Computed values

At the PET-OMat-S (machine-learned potential) level, Ta₂Nb₂MoP₅ (tantalum niobium molybdenum phosphide) (P6̄m2, #187) (remark: without LO-TO splitting) shows a highest zone-center phonon of 416 cm-1.
According to DFT (r2SCAN), the Ti-Au-In-Pb compound Ti₆Au₄InPb (I4/mmm, #139) (remark: doubtful: the cells may be in different spin or electronic states, so their differences needn't come from the stated change) has a formation energy of -0.3 eV/atom.
According to OFR2, Ta₃AlC (tantalum aluminum carbide) (Cmcm, #63) (remark: doubtful: it includes the strain energy of another functional's geometry) has a formation energy of -0.5 eV/atom.
According to HSE12s, C₂Si₃ (Cm, #8) has a calculated band gap of 0.0 eV.
According to MACE-MPA-0 (machine-learned potential), WPt (Pmma) has a bulk modulus of 322 GPa.
According to N12, the Sr-Zn-Al compound Sr₂Zn₃Al (Cm, #8) has a volume of 23 Å³/atom.
According to r2SCAN+rVV10, the Mo-Cu compound Mo₃Cu (Pm3̄n, #223) has a formation energy of 0.2 eV/atom.
According to PBE0, ZrSSe (P6₃mc, #186) has a calculated band gap of 2.1 eV. Measurements on ZrSSe (P-3m1) find a band gap of 1.46 eV (single crystal, n-type, approximate).
At the hybrid DFT (HSE06) level, AgFeSe₂ (silver iron selenide) (I4̄2d, #122) (same cell size and shape as AgFeS₂) shows a lowest optical phonon at the zone centre (negative if imaginary) of -37.59 cm⁻¹.
At the DFT (r2SCAN) level, Sn₄S₇Se (R3m, #160) (pressurized to 1.5 GPa) shows a volume of 23 Å³/atom.
At the HSE12s level, PdPtGe₂ (palladium platinum germanide) (Pmn2₁, #31) shows a density of states within about 0.4 eV of the Fermi level of 0.234 states/eV per atom, a highest zone-centre vibration of the computed cell of 251.1 cm⁻¹ and an energy of mixing from PtGe and PdGe in the Pnma structure of -11.57 meV/atom.
At the PET-MAD-S 1.6 (machine-learned potential) level, Zn₂Cd₂SeTe₃ (Amm2, #38) (remark: without LO-TO splitting) shows a highest zone-center phonon of 185 cm-1.
According to hybrid DFT (HSE06), SrBO₃ (P1, #1) (same cell size and shape as BaBO₃) has a calculated smallest direct gap of 5.676 eV.
According to hybrid DFT (HSE06), CdAl₂Se₄ (cadmium aluminum selenide) (I4̄2m, #121) has a formation energy of -0.9 eV/atom.
According to PBEsol0, the Ta-Rh-Pb compound TaRhPb (F4̄3m, #216) (same cell size and shape as TaRhSn) has a calculated band gap of 2.4 eV.
At the DFT (r2SCAN) level, Ga₄Al₂N₄SbP (Cm, #8) shows a density of states within about 0.4 eV of the Fermi level of 0.073 states/eV per atom and a highest zone-centre vibration of the computed cell of 663.5 cm⁻¹.
According to MACE-MPA-0 (machine-learned potential), LaScCu₂O₂Te₂ (P4mm, #99) (remark: doubtful: the cell is unstable against strain in DFT) has an elastic constant C11 of 126.2 GPa, an elastic constant C12 of 34.65 GPa, an elastic constant C13 of 41.32 GPa, an elastic constant C33 of 79.57 GPa and an elastic constant C44 of -48.37 GPa.
According to r2SCAN+SOC, Y₂ZnSi (yttrium zinc silicide) (Amm2, #38) has a density of states within about 0.2 eV of the Fermi level of 0.846 states/eV per atom and a mean Fermi velocity of 2.542 10⁵ m/s.
According to hybrid DFT (HSE06), Pb₄Br₄ICl₃ (Cm, #8) has a calculated band gap of 3.5 eV.
At the DFT (PBEsol) level, the Mg-Pb compound Mg₂Pb₃ (R3̄m, #166) (+2.4% shear deformation between [0001] and [112̄0]) shows a density of states within about 0.2 eV of the Fermi level of 0.496 states/eV per atom, an energy relative to the unstrained cell of -0.174 meV/atom and a shear stress of -0.016 GPa.
According to PET-MAD-S 1.6 (machine-learned potential), In₂YSi₂ (indium yttrium silicide) (I4/mmm, #139) has a formation energy of -0.1 eV/atom.
At the PET-OMat-S (machine-learned potential) level, the Cd-Co-Al compound CdCo₃Al₂ (P4/mmm, #123) shows a bulk modulus of 146 GPa.
At the hybrid DFT (HSE06) level, Cu2CdSiS4 (Pmn21) (-0.75% uniaxial strain along [010]) shows a calculated band gap of 2.3 eV. As measured, unstrained Cu2CdSiS4 (wurtz-stannite, Pmn21) has a band gap of 2.45 eV (300 K, indirect).
According to LMBJ, Cs₂KIrH₆ (cesium potassium iridium hydride) (Fm3̄m, #225) (remark: doubtful) has a hole mass (harmonic mean over directions) of 8.617 m_e.
According to hybrid DFT (HSE06), In2LuAlS6 (R3) has a calculated smallest direct gap of 2.562 eV.
According to hybrid DFT (HSE06), Pb₃SnS₂Te₂ (P3m1, #156) (pressurized to 6 GPa) has a volume of 27 Å³/atom.
At the PBEsol+D3 level, K₂Li₄BiAs (potassium lithium bismuth arsenide) (Pmm2, #25) shows a highest zone-centre vibration of the computed cell of 434.6 cm⁻¹ and an energy of mixing from KLi2As and KLi2Bi in the Pmmn structure of 13.03 meV/atom.
At the DFT (PBEsol) level, the Zr-Ti-Fe-Al compound ZrTiFeAl₃ (R3m, #160) shows a density of states within about 0.4 eV of the Fermi level of 1.010 states/eV per atom, a spin polarisation near the Fermi level of -7.12 %, a highest zone-centre vibration of the computed cell of 507.0 cm⁻¹, a largest spin moment on one atom of 1.558 μB and an energy of mixing from Zr2FeAl3 and Ti2FeAl3 in the R-3m structure of 7.254 meV/atom.
According to hybrid DFT (HSE06), the Ag-Al compound AgAl₄ (I4/mmm, #139) (remark: doubtful: the k-mesh, or the interpolation on it, may be too coarse; without LO-TO splitting) has a highest zone-center phonon of 288 cm-1.
According to DFT (PBEsol), Ag₅ScF₈ (silver scandium fluoride) (C2/m, #12) has a bulk modulus of 44 GPa.
At the hybrid DFT (HSE06) level, the Y-Co-Zn-Al compound YCoZnAl₂ (I4mm, #107) shows a lowest optical phonon at the zone centre (negative if imaginary) of 96.18 cm⁻¹.
According to DFT (PBEsol), W₂MoSiC₄ (P3m1, #156) has a density of states within about 0.2 eV of the Fermi level of 0.482 states/eV per atom, a shear modulus (Hill average) of 58.24 GPa, a Young's modulus (Hill average) of 161.9 GPa, an elastic constant C11 of 321.7 GPa, an elastic constant C12 of 181.8 GPa and an elastic constant C13 of 193.4 GPa.